Computed values

* Ba₂Ag₂ZnO₂S₂ (I4/mmm): r2SCAN+D3(BJ) directional harmonic mean hole mass ⟨1/m_h*⟩⁻¹ 0.750 m_e
* Sn₂ZrPbO₆ (P4mm): PBEsol (remark: doubtful) directional harmonic mean hole mass ⟨1/m_h*⟩⁻¹ 0.735 m_e
* Cu₂CaSiS₃Se (Cm): PBEsol directional harmonic mean hole mass ⟨1/m_h*⟩⁻¹ 0.658 m_e, Hill shear modulus 18.65 GPa, E_Hill 51.19 GPa, ν_H 0.373, polycrystalline P-wave velocity 4.890 km s⁻¹
* pyrite-type GeN2 (Pa-3), -3% uniaxial strain along [111]: PBEsol+D3(BJ) directional harmonic mean hole mass ⟨1/m_h*⟩⁻¹ 0.472 m_e
* KCdPS₄ (I4̄): PBEsol (remark: doubtful) directional harmonic mean hole mass ⟨1/m_h*⟩⁻¹ 2.825 m_e
* K₂MgPbI₆ (Fm3̄m): MS-B86bl (remark: doubtful) directional harmonic mean hole mass ⟨1/m_h*⟩⁻¹ 0.977 m_e
* SiGe (P6̄m2), under biaxial strain of -0.75% in the (101̄0) plane: r2SCAN directional harmonic mean hole mass ⟨1/m_h*⟩⁻¹ 0.197 m_e, elastic strain energy 1.652 meV atom⁻¹, average in-plane normal stress (+ tensile, − compressive) -1.544 GPa
* zinc selenate (I4₁/a), using the ZnMoO₄ cell parameters: r2SCAN directional harmonic mean hole mass ⟨1/m_h*⟩⁻¹ 2.716 m_e
* CaPbTl₂Se₂I₂ (R3m): r2SCAN+rVV10 directional harmonic mean hole mass ⟨1/m_h*⟩⁻¹ 0.360 m_e
* PbGaF₅ (C2/c): PBEsol (remark: doubtful) directional harmonic mean hole mass ⟨1/m_h*⟩⁻¹ 2.062 m_e
* FeSbTe (P2₁/c), uniaxial strain ∥ [100]: +1.5%: PBEsol directional harmonic mean hole mass ⟨1/m_h*⟩⁻¹ 0.630 m_e, elastic strain energy 2.705 meV atom⁻¹, uniaxial stress (tension positive) 2.945 GPa
* Ga2B2P3Sb (R3m): r2SCAN directional harmonic mean hole mass ⟨1/m_h*⟩⁻¹ 0.235 m_e
* Mg4Zr3TiO12 (P4/mmm), at 2 GPa: AM05 directional harmonic mean hole mass ⟨1/m_h*⟩⁻¹ 1.669 m_e
* beta-TeO2 (Pbca), -4.5% biaxial strain in the (001) plane, other dimensions held: AK13 directional harmonic mean hole mass ⟨1/m_h*⟩⁻¹ 0.992 m_e
* C5H4F2OS2 (C2/c), +1% biaxial strain in the (100) plane: r2SCAN+rVV10 (remark: doubtful) directional harmonic mean hole mass ⟨1/m_h*⟩⁻¹ 3.409 m_e
* ZrSi₅C₆ (P4̄m2): GFN1-xTB (tight binding) (remark: doubtful) directional harmonic mean hole mass ⟨1/m_h*⟩⁻¹ 1.371 m_e
* NaNbSe₂ (P6̄m2): LAK directional harmonic mean hole mass ⟨1/m_h*⟩⁻¹ 0.763 m_e
* Cu₂ZnZrSSe₃ (P1): rev-vdW-DF2+U directional harmonic mean hole mass ⟨1/m_h*⟩⁻¹ 0.616 m_e
* strontium metatantalate (C2/m): r2SCAN (remark: doubtful) directional harmonic mean hole mass ⟨1/m_h*⟩⁻¹ 1.274 m_e
* Y₂ScInO₆ (R3̄): r2SCAN (remark: doubtful) directional harmonic mean hole mass ⟨1/m_h*⟩⁻¹ 1.443 m_e
* RbKTiCl₆ (I4̄): HLE16 (remark: doubtful) directional harmonic mean hole mass ⟨1/m_h*⟩⁻¹ 2.314 m_e
* Pb₂Cd₂SSe₃ (R3m): SG4 directional harmonic mean hole mass ⟨1/m_h*⟩⁻¹ 0.625 m_e
* C₄H₁₂Br₄FeP (F4̄3m), under 2 GPa pressure: r2SCAN+D3(BJ) directional harmonic mean hole mass ⟨1/m_h*⟩⁻¹ 0.891 m_e, maximum local spin moment 3.829 μ_B
* In3GaS4 (Cm), +2% biaxial strain in the (100) plane, other dimensions held: rev-vdW-DF2 directional harmonic mean hole mass ⟨1/m_h*⟩⁻¹ 0.175 m_e, elastic strain energy 5.752 meV atom⁻¹, average in-plane normal stress (+ tensile, − compressive) 1.845 GPa
* LN-type zinc metastannate, (112̄0) biaxial strain, ε_∥ = +1.5%, ε_⊥ = 0: PBEsol directional harmonic mean hole mass ⟨1/m_h*⟩⁻¹ 2.266 m_e, elastic strain energy 5.656 meV atom⁻¹, average in-plane normal stress (+ tensile, − compressive) 5.603 GPa
* Cd₄ZnS₅ (R3m), (0001) biaxial strain, ε_∥ = +2.4%, ε_⊥ = 0: PBEsol directional harmonic mean hole mass ⟨1/m_h*⟩⁻¹ 0.290 m_e, elastic strain energy 10.35 meV atom⁻¹, average in-plane normal stress (+ tensile, − compressive) 3.083 GPa
* Ge2SnCl7F (Cm): LDA directional harmonic mean hole mass ⟨1/m_h*⟩⁻¹ 1.088 m_e
* HfPtS₃Te (P3m1), +4.5% [0001] uniaxial strain, lateral dimensions fixed: MN15-L (remark: doubtful) directional harmonic mean hole mass ⟨1/m_h*⟩⁻¹ 2.501 m_e
* Pb₄Sn₄SeTe₇ (R3m): r2SCAN (remark: doubtful) directional harmonic mean hole mass ⟨1/m_h*⟩⁻¹ 0.089 m_e
* C₃H₁₂InN (R3m): r2SCAN+D3(BJ) (remark: doubtful: it relaxed to a cell whose proportions differ from the given one's by over 8%) directional harmonic mean hole mass ⟨1/m_h*⟩⁻¹ 1.796 m_e
* NaCu2VS4 (P-42m), -1.2% uniaxial strain along [110]: GLLB-SC (remark: doubtful) directional harmonic mean hole mass ⟨1/m_h*⟩⁻¹ 0.803 m_e
* As₂S₂Se (R3̄m), (0001) biaxial strain, ε_∥ = +1.5%, ε_⊥ = 0: r2SCAN+D3(BJ) directional harmonic mean hole mass ⟨1/m_h*⟩⁻¹ 0.523 m_e, elastic strain energy 4.499 meV atom⁻¹, average in-plane normal stress (+ tensile, − compressive) 2.284 GPa